{"formula": "orthorhombic Al4GaIn2P7", "sg": "Imm2", "case": "neutral In-site vacancy, 28-atom cell, from the pure elements", "xc": "DFT-PBEsol", "formation energy [eV]": 4.2}
{"formula": "Ti3Zn2Ga", "sg": "C2/m", "case": "Cd substituting for Ga, 1 in 6", "xc": "DFT-PBEsol", "ΔE_sub [eV]": 1.3}
{"formula": "trigonal Al2As3Ga2Sb", "sg": "P3m1", "case": "neutral Sb on the As site (next to 1 Al and 3 Ga), 32-atom cell, from the pure elements", "xc": "DFT-PBEsol", "formation energy [eV]": 0.5}
{"formula": "tetragonal AuY2Zn", "sg": "P4/mmm", "case": "neutral Au on the Zn site, 32-atom cell, from the pure elements", "xc": "DFT-r2SCAN", "formation energy [eV]": -1.0}
{"formula": "hexagonal Mn", "sg": "P6_3/mmc", "xc": "WC", "N(E) within ~0.4 eV of EF [states/eV per atom]": 1.371}
{"formula": "orthorhombic FeO4SnZn", "sg": "Imma", "case": "neutral Ar interstitial defect, 28-atom cell", "xc": "PBEsol+DMFT", "maximum dynamically screened moment of a d shell in the paramagnetic state [μ_B]": 3.851, "largest equal-time local magnetic moment of any d shell [μ_B]": 3.872}
{"formula": "BaCa2Ni3Sn3Ge6", "sg": "Fmm2", "xc": "DFT-r2SCAN", "calculated density [g/cm3]": 6.330, "mean distance to the closest neighbouring atom [Å]": 2.602, "unit cell dimension a [Å]": 6.397, "lattice parameter b [Å]": 19.09, "c-axis length [Å]": 10.19, "average distance from Ba to its 17 nearest neighbors [Å]": 3.455}
{"formula": "orthorhombic Ca2Pd3(110) slab", "sg": "Cmce", "case": "4.7 Å film", "xc": "r2SCAN+rVV10", "vacuum work function [eV]": 3.7}
{"formula": "SrRh2B2", "sg": "Fddd", "case": "O substituting for B, 1 in 12", "xc": "DFT-PBEsol", "ΔE_sub [eV]": -0.4}
{"formula": "Hf2SSe3", "case": "sheet", "xc": "rev-vdW-DF2", "electron affinity [eV]": 5.2}
{"formula": "triclinic Mg5Pt3", "sg": "P-1", "case": "neutral Pt-site vacancy (8-fold site), 32-atom cell, Pt-rich", "xc": "DFT-HSE06", "remark": "doubtful: it includes the strain energy of another functional's geometry", "formation energy [eV]": 1.9}
{"formula": "RbSnBi", "sg": "P63mc", "case": "Pb substituting for Sn, 1 in 8", "xc": "DFT-PBEsol", "ΔE_sub [eV]": 0.1}
{"formula": "Sc5O2", "sg": "C2/c", "xc": "DFT-r2SCAN", "N(E) within ~0.4 eV of EF [states/eV per atom]": 0.992}
{"formula": "monoclinic AlC4Ga3Lu4", "sg": "Cm", "xc": "DFT-PBEsol", "N(E) within ~0.4 eV of EF [states/eV per atom]": 0.129, "G_VRH [GPa]": 89.76, "VRH-averaged elastic modulus E [GPa]": 213.9, "maximum zone-centre vibrational frequency of the computational cell [cm-1]": 668.8, "formation energy referenced to the Cmcm phases of LuAlC and LuGaC [meV per atom]": -1.524, "Poisson's ratio (Hill)": 0.191}
{"formula": "CuAgZnSnS4", "sg": "P21", "xc": "DFT (LDA)", "remark": "doubtful: it includes the strain energy of another functional's geometry", "formation energy referenced to the Pmc21 phases of Cu2ZnSnS4 and Ag2ZnSnS4 [meV per atom]": 0.014}
{"formula": "rhombohedral Mo3Ta4(11-20) slab", "sg": "R3m", "case": "6.8 Å film", "xc": "DFT-r2SCAN", "mean distance to the closest neighbouring atom [Å]": 2.711, "extent of the slab's atomic coordinates along the surface normal [Å]": 4.680, "shortest interatomic distance [Å]": 2.660}
{"formula": "Ba2CdZnO2S2", "sg": "P3m1", "case": "(11-20) surface, 6.1 Å film", "xc": "PBEsol+D3(BJ)", "ionization potential (IP) [eV]": 4.1}
{"formula": "trigonal AgGdMg", "sg": "P31m", "case": "Hf substituting for Gd, 1 in 9", "xc": "DFT-PBEsol", "remark": "not the ground state", "ΔE_sub [eV]": 1.2}
{"formula": "tetragonal PtTa8", "sg": "I4/mmm", "case": "neutral H interstitial defect, 27-atom cell", "xc": "DFT-PBEsol", "N(E) within ~0.4 eV of EF [states/eV per atom]": 0.747}
{"formula": "rhombohedral CuGePSe", "sg": "R3m", "case": "neutral P on the Se site, 28-atom cell", "xc": "optB88-vdW", "N(E) within ~0.4 eV of EF [states/eV per atom]": 0.228}
{"formula": "tetragonal GeSe2SnY4", "sg": "I-4m2", "xc": "BLYP", "N(E) within ~0.4 eV of EF [states/eV per atom]": 0.219}
{"formula": "hexagonal C2InNb4Ni(11-20) slab", "sg": "P-6m2", "case": "7.8 Å film", "xc": "DFT-PBEsol", "surface formation energy [J/m^2]": 2.6}
{"formula": "AlCNb2 MAX phase", "xc": "DFT-PBEsol", "N(E) within ~0.4 eV of EF [states/eV per atom]": 0.357}
{"formula": "C40 Si2V(11-20) slab", "case": "5.3 Å film", "xc": "rMS-RPBEl", "N(E) within ~0.2 eV of EF [states/eV per atom]": 0.666}